Simulation summary

With DFT-r2SCAN, we obtain for TaTi3C3 in #63 a θD from the mean sound velocity of 648.5 K.